DFT results

Compound	Space group	Functional	Result
tetragonal Y$_{2}$Ga$_{12}$Al	#125	r²SCAN	electrons per atom (filled shells, Y 4d) 2.1; band centre from the Fermi level (filled shells, Y 4d) -2.61 eV; electrons per atom (filled shells, Ga 4s) 1.1; band centre from the Fermi level (filled shells, Ga 4s) -6.53 eV; electrons per atom (filled shells, Ga 4p) 2.1; band centre from the Fermi level (filled shells, Ga 4p) -3.98 eV
monoclinic Sc$_{3}$PSe$_{2}$	#12	r²SCAN	electrons per atom (filled shells, Sc 3d) 1.9; band centre from the Fermi level (filled shells, Sc 3d) -3.27 eV; electrons per atom (filled shells, P 3p) 4.1; band centre from the Fermi level (filled shells, P 3p) -3.72 eV; electrons per atom (filled shells, Se 4p) 4.8; band centre from the Fermi level (filled shells, Se 4p) -4.83 eV
Ba3SiO5	I4/mcm	r²SCAN	electrons per atom (filled shells, Ba 5p) 5.9; band centre from the valence band top (filled shells, Ba 5p) -11.37 eV; electrons per atom (filled shells, Si 3p) 0.9; band centre from the valence band top (filled shells, Si 3p) -4.29 eV; electrons per atom (filled shells, O 2p) 5.3; band centre from the valence band top (filled shells, O 2p) -2.41 eV
tetragonal BaAuSb	#109	r2SCAN+rVV10	electrons per atom (filled shells, Sb 5p) 4.4; band centre from the Fermi level (filled shells, Sb 5p) -2.55 eV
Te	R-3	r2SCAN+rVV10	electrons per atom (filled shells, Te 5s) 1.9; band centre from the valence band top (filled shells, Te 5s) -11.23 eV; electrons per atom (filled shells, Te 5p) 4.0; band centre from the valence band top (filled shells, Te 5p) -2.90 eV
orthorhombic SrIr$_{2}$In$_{3}$	#63	r²SCAN	electrons per atom (filled shells, Ir 5d) 8.2; band centre from the Fermi level (filled shells, Ir 5d) -2.39 eV; electrons per atom (filled shells, In 5s) 1.2; band centre from the Fermi level (filled shells, In 5s) -6.09 eV; electrons per atom (filled shells, In 5p) 2.2; band centre from the Fermi level (filled shells, In 5p) -3.28 eV
CsEuAg2Te4	P4mm	r2SCAN+rVV10	electrons per atom (filled shells, Cs 5p) 6.0; band centre from the Fermi level (filled shells, Cs 5p) -9.00 eV; electrons per atom (filled shells, Ag 4d) 9.9; band centre from the Fermi level (filled shells, Ag 4d) -4.29 eV; electrons per atom (filled shells, Eu 5d) 1.7; electrons per atom (filled shells, Eu 4f) 6.8
orthorhombic NiPd$_{6}$Zn$_{5}$	#65	r²SCAN	electrons per atom (filled shells, Ni 3d) 8.8; band centre from the Fermi level (filled shells, Ni 3d) -1.60 eV; electrons per atom (filled shells, Pd 4d) 9.5; band centre from the Fermi level (filled shells, Pd 4d) -3.25 eV; electrons per atom (filled shells, Zn 3d) 10; band centre from the Fermi level (filled shells, Zn 3d) -7.40 eV
rhombohedral CaSnS$_{3}$	#148	r²SCAN	electrons per atom (filled shells, Sn 5s) 1.2; band centre from the valence band top (filled shells, Sn 5s) -7.49 eV; electrons per atom (filled shells, Sn 5p) 1.9; electrons per atom (filled shells, S 3p) 4.9; band centre from the valence band top (filled shells, S 3p) -1.55 eV
tetragonal Sc$_{4}$Mg$_{3}$Cu	#123	r²SCAN	electrons per atom (filled shells, Sc 3d) 2.0; band centre from the Fermi level (filled shells, Sc 3d) -1.21 eV; electrons per atom (filled shells, Cu 3d) 9.7; band centre from the Fermi level (filled shells, Cu 3d) -3.51 eV
trigonal BaZr(AsO$_{4}$)$_{2}$	#147	r²SCAN	electrons per atom (filled shells, Ba 5p) 6.0; band centre from the valence band top (filled shells, Ba 5p) -10.35 eV; electrons per atom (filled shells, Zr 4d) 1.7; band centre from the valence band top (filled shells, Zr 4d) -3.58 eV; electrons per atom (filled shells, As 4s) 0.5; band centre from the valence band top (filled shells, As 4s) -8.12 eV
LuTiO3Cl	C2/m	r²SCAN	electrons per atom (filled shells, Lu 5d) 1.2; band centre from the valence band top (filled shells, Lu 5d) -2.42 eV; electrons per atom (filled shells, Lu 4f) 14; band centre from the valence band top (filled shells, Lu 4f) -1.82 eV; electrons per atom (filled shells, Ti 3d) 1.9; band centre from the valence band top (filled shells, Ti 3d) -2.92 eV